## amorphous hydrogenated carbon (a-C:H) containing 36 at.% hydrogen (C96H54 model), reaction C-C + HBr → C-Br + H-C of one molecule with one C-C bond, at one 1.57 Å bond picked as typical, with the attacked C bonded to 1 H and 3 C, and the leaving C to 4 C at angles of 98°, 104° and 121° to the bond, with the molecule beside it, before it reacts
r2SCAN+rVV10 results
remark: the glass is a bond-switching model
Bader charge of the attacked C: 0.02 e
Bader charge of the leaving C: 0.01 e
Bader charge of the molecule's Br: -0.24 e
Bader charge of the transferred H: 0.21 e